Calculated properties

When selenium-doped SiGe (F-43m) with a dopant concentration of 7.3×10²⁰ atoms/cm³ (3.12% of the silicon replaced) (periodically doped ordered alloy, neutral dopants in the -43m-symmetric configuration, cell held at the pristine r2SCAN size and shape, no spin-orbit interaction) is calculated with HSE06 on r2SCAN geometries (remark: not checked against measurements; its carriers are neither clearly free nor bound; the conduction band edge is ill-defined), the doping-induced shift of the lowest level of the split conduction band edge is -0.354 eV, the unfolding weight of the lowest-energy CBM sublevel is 33 %, the doping-induced shift of the second-lowest level of the split conduction band edge is 0.006 eV, the CB-edge spectral weight in the 2nd-lowest split level is 37 %, the energy shift upon doping of the third-lowest level of the split conduction band minimum is 0.199 eV and the share of spectral weight in the third-lowest sublevel of the split CBM is 28 %.
When germanium-doped InSb (F-43m) with a dopant concentration of 9.0×10²⁰ atoms/cm³ (6.25% of the indium replaced) (neutral dopants in a periodic supercell, lattice constants fixed at the undoped r2SCAN+rVV10 values, without SOC) is calculated with DFT (r2SCAN) (remark: not checked against measurements; the doped cell's gap is inverted), the doping-induced shift of the lowest level of the split conduction band edge is -0.323 eV, the unfolding weight of the lowest-energy CBM sublevel is 86 %, the doping-induced shift of the second-lowest level of the split conduction band edge is 1.007 eV and the CB-edge spectral weight in the 2nd-lowest split level is 11 %.
We ran LAK on r2SCAN+rVV10 geometries on Se-site-doped 2H-WSe$_{2}$ (P63/mmc) with an atomic ratio O/(Se + O) of 2.08% (6.7×10²⁰ cm⁻³) (bulk layered compound, periodic impurities in the neutral charge state, lattice vectors from r2SCAN+rVV10 before doping, SOC off) (remark: not checked against measurements) and found that its doping-induced shift of the lowest level of the split conduction band edge is 0.028 eV, its unfolding weight of the lowest-energy CBM sublevel is 86 %, its doping-induced shift of the second-lowest level of the split conduction band edge is 0.125 eV and its CB-edge spectral weight in the 2nd-lowest split level is 10 %.
When carbon-doped GaSb (F-43m) with a dopant concentration of 5.5×10²⁰ atoms/cm³ (3.12% of the gallium replaced) (neutral dopants in a periodic supercell, lattice constants fixed at the undoped r2SCAN+rVV10 values, without SOC) is calculated with TASK on r2SCAN geometries (remark: not checked against measurements; its carriers are neither clearly free nor bound; the conduction band edge is ill-defined), the doping-induced shift of the lowest level of the split conduction band edge is -0.926 eV, the unfolding weight of the lowest-energy CBM sublevel is 30 %, the doping-induced shift of the second-lowest level of the split conduction band edge is 0.129 eV, the CB-edge spectral weight in the 2nd-lowest split level is 56 %, the energy shift upon doping of the third-lowest level of the split conduction band minimum is 0.687 eV and the share of spectral weight in the third-lowest sublevel of the split CBM is 7 %.